Calculated properties

r2SCAN+rVV10 gives monoclinic ordered Cs1.5Li0.5PuSe3 (space group C2/m) a site moments (Pu) of 4.25 μB.
r2SCAN predicts that monoclinic Ba3EuIr2O9 (space group C2/c) has a site moments (Eu) of 5.99 μB and a site moments (Ir) of -0.21 μB.
r2SCAN predicts that orthorhombic AlY5 (space group Cmmm) has a mean Bader basin volume (Y) of 26.3 Å³ and a mean Bader basin volume (Al) of 41.8 Å³.
r2SCAN predicts that trigonal PdSr2Zn6 (space group P-3m1) has a permittivity at 633 nm (ε1) of -18 and a permittivity at 633 nm (ε2) of 18.
r2SCAN+rVV10 predicts that triclinic RbS3Te (space group P-1) has an electron density of states mass of 1.2 m_e, an effective density of conduction states at 300 K of 3.3e+19 per cm³, a distance to the next conduction band of 0.28 eV, a hole mass of 3.6 m_e, a hole density of states mass of 7.3 m_e and an effective density of valence states at 300 K of 4.9e+20 per cm³.
r2SCAN predicts that monoclinic CuPt2Se4 (space group P2/m) has a plasma frequency of 0.38 eV, a rms Fermi velocity of 2.24 ×10⁵ m/s, a resistivity times mean free path of 848 ×10⁻¹⁶ Ω m², a lowest plasma frequency of 0.33 eV, a highest plasma frequency of 0.41 eV and a resistivity times mean free path along best axis of 665 ×10⁻¹⁶ Ω m².
r2SCAN predicts that tetragonal NiPdSi2Y (space group I-4m2) has a nearest neighbours (Si–Si) of 2.37 Å, a nearest neighbours (Ni–Si) of 2.38 Å, a nearest neighbours (Pd–Si) of 2.38 Å and a nearest neighbours (Y–Si) of 3.09 Å.
r2SCAN gives rhombohedral Ni2Rh7Y3 (space group R-3m) an electrons per atom (filled shells, Y 4d) of 2.0, a band centre from the Fermi level (filled shells, Y 4d) of -2.50 eV, an electrons per atom (filled shells, Ni 3d) of 8.8, a band centre from the Fermi level (filled shells, Ni 3d) of -1.74 eV, an electrons per atom (filled shells, Rh 4d) of 8.3 and a band centre from the Fermi level (filled shells, Rh 4d) of -2.66 eV.
r2SCAN predicts that PdAg5Au2 (space group Cm) (remark: metallic, and in good metals electrons carry most of the heat) has a bulk over shear modulus of 3.63, a longitudinal sound speed of 3.65 km/s, a transverse sound speed of 1.64 km/s, a mean sound speed of 1.85 km/s, a Debye temperature of 214 K and a minimum lattice thermal conductivity of 0.58 W/(m K).
r2SCAN+rVV10 predicts that monoclinic Br4Cl2NbTl2 (space group C2/m) has a nearest neighbours (Nb–Cl) of 2.35 Å, a nearest neighbours (Nb–Br) of 2.61 Å and a nearest neighbours (Tl–Br) of 3.32 Å.
r2SCAN predicts that tetragonal Ca2GaGe3Pd4 (space group P-4m2) has a colour CIELAB (L*) of 87, a colour CIELAB (a*) of -3, a colour CIELAB (b*) of 13 and a colour CIELAB (C*) of 13.
r2SCAN gives hexagonal AuGe2In6 (space group P-62m) a unscreened plasma energy of free electrons of 5.95 eV, a least unscreened plasma energy over polarisations of 5.85 eV, a lowest plasmon of 12.23 eV, a plasmonic quality −ε1/ε2 at 633 nm of 0.97, a sunlight absorbed by an opaque piece of 20 % and a daylight through a 10 nm film of 11 %.
r2SCAN predicts that tetragonal CoFe2GaN (space group P4/mmm) has a mean interband ε2 from 800 to 2500 nm of 33.
r2SCAN+rVV10 shifted to the HSE06 gap predicts that monoclinic BiGaTe3 (space group P21/m) has a calculated onset above band gap of 0.69 eV, an onset of direct absorption at 10 per μm of 1.74 eV, a direct absorption at 589 nm of 25 per μm and an efficiency of an ideal solar cell 0.5 μm thick by direct absorption of 8.6 %.
r2SCAN+rVV10 predicts that K3TaPoSe3 (space group R3m) has an electron density of states mass of 2.5 m_e, an effective density of conduction states at 300 K of 1e+20 per cm³, a distance to the next conduction band of 0.00 eV, a hole mass of 1.5 m_e, a hole density of states mass of 3.1 m_e and an effective density of valence states at 300 K of 1.3e+20 per cm³.
r2SCAN predicts that monoclinic F5MgSb (space group P21/c) has a calculated least direct gap of 4.71 eV and a calculated band gap with spin-orbit coupling of 4.67 eV.